DFT results

Ca3MgCuSe5 (Imm2, orthorhombic); r²SCAN (remark: doubtful: the cell and its end members may not have kept one structure); mixing energy relative to Mg4CuSe5 and Ca4CuSe5 in the Immm structure 31.93 meV atom⁻¹
CaMg3CuSe5 (Imm2, orthorhombic); LDA (remark: doubtful: it includes the strain energy of another functional's geometry); mixing energy relative to Mg4CuSe5 and Ca4CuSe5 in the Immm structure 12.77 meV atom⁻¹